Simulation summary

| formula | symmetry | theory | result |
|---|---|---|---|
| MgCu6In | P-6m2 | r²SCAN+rVV10 | volume 13.3 Å³ per atom |
| Ba4H4At3I | No. 107 | r2SCAN | static dielectric constant 10.0 |